{"formula": "ordered Mg₀.₂₅Cd₀.₂₅Zn₀.₅S", "sg": "I4̄2m, no. 121", "case": "mercury substituting for zinc, 1 out of 8", "xc": "DFT-LDA", "remark": "doubtful: it includes the strain energy of another functional's geometry", "ΔE_sub [eV]": 1.3}